crystal, system, method, remark, result
bare β-Si3N4(0001), "surface N atom (bonded to 2 Si, and to C of the adsorbate; 0.2 Å below the adsorbate-free surface's top heavy atom) beside reacted HCOOH (split into OH (on Si) and CHO (on N and Si)), coverage 0.67 per nm²", r2SCAN ΔSCF on r2SCAN+rVV10 geometries, "its lab check passed, but had no case like this; the surface is metastable, as it has a lower form; other products may be lower", initial-state N 1s chemical shift referenced to the substrate signal 2.18 eV
SiO2/GaN stack with interfaces on the polar GaN faces, N atom (bonded to 1 Ge at 1.89 Å and 3 Ga at 1.91 to 1.98 Å; bonded to the added Ge; 1.6 Å into the GaN from the interface at the Ga face (0001) of GaN) at a Ga dangling bond (backed by three N) with Ge in place of the Ga (charge +1; spin moment 1 μB; 0.7 Å into the GaN from the interface at the Ga face (0001) of GaN) in a stack, PBEsol ΔSCF on HSE06 geometries, atoms' shifts narrowly missed their lab check; one small model of the interface, initial-state contribution to the N 1s core-level shift relative to the mean line position inside defect-free GaN 0.46 eV; N 1s final-state shift vs. the average peak position in the interior of the pristine GaN -0.01 eV
clean (10-10)-oriented GaN surface, "surface N atom (bonded to 3 Ga, and to Cl of the adsorbate; level with the adsorbate-free surface's top heavy atom) beside reacted Cl2 (split into Cl (on N) and Cl (on Ga)), θ = 1.01 nm⁻²", r2SCAN ΔSCF on r2SCAN+rVV10 geometries, "its lab check passed, but had no case like this; other products may be lower", initial-state N 1s chemical shift referenced to the substrate signal 1.49 eV
bare β-Ga2O3(010), "N atom (bonded to O of the surface) of reacted NF3 (split into NO (with O from the slab, with no bond to the surface) and 3 × F (on Ga)), coverage 0.73 per nm²", r2SCAN ΔSCF on r2SCAN+rVV10 geometries, "not checked against measurements; the surface is metastable, as it has a lower form; other products may be lower; functionals disagree widely", "N 1s CLS in the initial-state approximation, relative to N bonded to 3 F in an isolated NF3 molecule -0.95 eV"